Calculated properties

| Compound | Space group | Case | Method | Remark | Result |
|---|---|---|---|---|---|
| CuLaGe | P6̄m2 | - | DFT-LDA | - | DOS within ~0.2 eV of E_F 0.628 states/eV per atom; average v_F 2.792 10⁵ m/s |
| Zr3ScAu4 | I4mm | - | DFT (PBEsol) | - | DOS within ~0.4 eV of E_F 0.676 states/eV per atom; Hill-averaged shear modulus G_H 57.82 GPa; E_Hill 151.3 GPa; ω_max(Γ) of the simulation cell 236.6 cm⁻¹; isotropic Poisson ratio (VRH) 0.309; polycrystalline longitudinal sound velocity 4.186 km s⁻¹ |
| AlIrHfMg | F4̄3m | - | DFT-LDA | - | electron band mass 1.18 m_0 |
| HfMoGe | Pnma | +1.5% uniaxial strain along [010] | DFT (PBEsol) | - | lowest zone-center optical phonon frequency (negative if imaginary) 84.15 cm⁻¹ |
| KZnHgGaSe4 | I-4 | - | DFT (PBEsol) | doubtful | hole conductivity effective mass (directional harmonic mean) 0.279 m_0 |
| Y₂AsN | P4/mmm | - | DFT (r2SCAN) | - | lowest zone-center optical phonon frequency (negative if imaginary) -187.2 cm⁻¹ |
| SnHf₂N | R3̄m | lattice fixed to that of Ti₂SnN | hybrid DFT (HSE06) | - | computed E_gap 0.00 eV |
| ordered Ga₀.₇₅Al₀.₂₅P₀.₅As₀.₅ | R3m | biaxially strained by +1% in the (112̄0) plane | DFT (PBEsol) | doubtful | mean clamped-ion dielectric constant 11.32; orientationally averaged refractive index in the long-wavelength limit 3.365 |
| PbKSeI | R3m | - | PET-MAD-S 1.6 (machine-learned potential) | - | Hill-averaged shear modulus G_H 12.48 GPa; E_Hill 31.87 GPa; single-crystal elastic constant C11 40.08 GPa; single-crystal elastic constant C12 13.96 GPa; single-crystal elastic constant C13 17.28 GPa; single-crystal elastic constant C33 36.62 GPa |
| Ti3Ir2Pt | P4/mmm | +1.2% biaxial strain in the (001) plane | DFT (PBEsol) | doubtful | strain energy per atom 5.051 meV atom⁻¹ |
| PtCuMnSc | F4̄3m | - | HISS | - | cell volume per atom 16.3 A^3/atom |
| ordered GeS₀.₂₅Se₀.₂₅Te₀.₅ | R3m | pressurized to 6 GPa | hybrid DFT (HSE06) | - | computed smallest valence-to-conduction band gap at the same k-point 0.470 eV |